First-principles data

In experiments on Cu3B7O13I (F-43c), the density is 4.608 g/cm³ (cubic boracite, X-ray density, X-ray diffraction). r²SCAN+U gives Cu$_{3}$B$_{7}$O$_{13}$I (space group F$\bar{4}$3c, cubic) a formation energy relative to the convex hull of 12 meV atom⁻¹, a theoretical density of 4.61 g/cm^3 and a formation energy with SOC of -2.142 eV per atom. r²SCAN+U+rVV10 gives V3O7 (space group Pmmn) a single-crystal elastic constant C44 of 37.9 GPa, a single-crystal elastic constant C55 of 54.1 GPa and a single-crystal elastic constant C66 of 68.8 GPa. DFT-r2SCAN predicts that Ca$_{12}$Zn$_{6}$Al (space group Im$\bar{3}$, cubic) has a smallest zinc–zinc separation d$_{min}$ of 2.53 Å, a minimum Ca–Zn interatomic distance of 3.00 Å and a minimum Ca–Al interatomic distance of 3.58 Å. r²SCAN+rVV10 predicts that Cs$_{2}$Tl$_{2}$SnBr$_{6}$ (space group C2/m, monoclinic) has an avg. Bader charge (Cs) of 0.84 e, an avg. Bader charge (Tl) of 0.66 e, an avg. Bader charge (Sn) of 1.19 e and an avg. Bader charge (Br) of -0.70 e. DFT-r2SCAN gives Ni$_{2}$Cu$_{5}$Ga (space group Pbam, orthorhombic) a volume of 11 A^3/atom. r²SCAN+rVV10 predicts that C$_{2}$H$_{2}$KN$_{9}$ (space group P2$_{1}$/c, monoclinic) has a volume of 12 A^3/atom. DFT-r2SCAN predicts that VMnRu2 (space group Fm-3m) has a colour parameter L* of 84, a redness (a*) of -2, a yellowness (b*) of -2 and a C*$_{ab}$ of 2. r²SCAN+rVV10 gives TiPtBi (space group R$\bar{3}$m, rhombohedral) an avg. Bader vol. (Ti) of 10.6 Å³, an avg. Bader vol. (Pt) of 27.4 Å³ and an avg. Bader vol. (Bi) of 31.7 Å³. DFT-HSE06 gives Cu$_{2}$MgGeTe$_{4}$ (space group I$\bar{4}$2m, tetragonal) a computed energy gap of 0.9 eV. Experimentally, Li2MnSnS4 (Pna21) has a density of 2.981 g/cm³ (α, orthorhombic, calculated from X-ray cell). DFT-r2SCAN predicts that alpha-Li$_{2}$MnSnS$_{4}$ has a shear modulus of 16.5 GPa, a Young's modulus E of 43.5 GPa, a Poisson's ratio σ of 0.32, a theoretical density of 2.97 g/cm^3, a bulk modulus of 39.2 GPa and a Ranganathan–Ostoja-Starzewski anisotropy index of 0.13. DFT-r2SCAN gives Ca$_{2}$InSi$_{2}$ (space group Cmmm, orthorhombic) a volume of 24 A^3/atom. DFT-r2SCAN gives Sc$_{3}$Fe$_{7}$Co$_{2}$ (space group R$\bar{3}$m, rhombohedral) a minimum Fe–Co interatomic distance of 2.42 Å, a smallest iron–iron separation d$_{min}$ of 2.47 Å, a minimum Sc–Co interatomic distance of 2.87 Å and a minimum Sc–Fe interatomic distance of 2.87 Å. DFT-r2SCAN predicts that Ac(HF)(BF4)2F (space group P21/m) has an avg. Bader vol. (Ac) of 20.6 Å³, an avg. Bader vol. (B) of 1.0 Å³, an avg. Bader vol. (H) of 1.0 Å³ and an avg. Bader vol. (F) of 15.9 Å³. DFT-r2SCAN gives Li$_{3}$MnTi$_{2}$Se$_{6}$ (space group P$\bar{1}$, triclinic) an avg. Bader charge (Li) of 0.90 e, an avg. Bader charge (Mn) of 1.19 e, an avg. Bader charge (Ti) of 1.70 e and an avg. Bader charge (Se) of -1.22 e. r²SCAN+rVV10 shifted to the HSE06 gap predicts that C11H14ClNO (space group P-1) has a photon energy at which the direct absorption coefficient reaches 1 μm⁻¹ of 4.72 eV, a computed E$_{onset}$ − E$_{g}$ of 0.17 eV, a photon energy at which the direct absorption coefficient reaches 10 μm⁻¹ of 4.74 eV, an α$_{direct}$ at λ = 589 nm of 0.00 per μm and a maximum theoretical PV efficiency for a 0.5-micrometer-thick absorber (direct absorption only) of 0.0 %. DFT-r2SCAN predicts that ScCuAuZn (space group F-43m) has a volume-normalized absorption cross section of a small nanosphere in water (400–700 nm) of 29 μm²/μm³ and a volume-normalized absorption cross section of a small nanosphere in water (700–1350 nm) of 3.6 μm²/μm³.